Calculations on a Zn atom (bonded to 3 O; 2.33 Å from the defect) at interstitial H (charge -1; as a hydroxyl; nearest metals Zn at 2.3 Å, Zn at 2.6 Å, In at 2.9 Å, In at 3.0 Å and In at 3.3 Å) in amorphous InGaZnO4 of low density (5.24 g/cm³) with LAK on r2SCAN geometries (remark: such values missed their lab check; a learned potential made the glass; metals trap two of the electrons, and in HSE06 such forms are almost never as stable as charge +1) yield a C_Q (e²qQ/h) of ⁶⁷Zn of 54.9 MHz.